DFT results

Crystal  Symmetry  Case  Functional  O surface-atom displacement along the outward normal, referenced to the slab center [Å]
Ca5CuO6  C2/m  (10-1) surface, ending in O over Ca5CuO4  r2SCAN  -0.19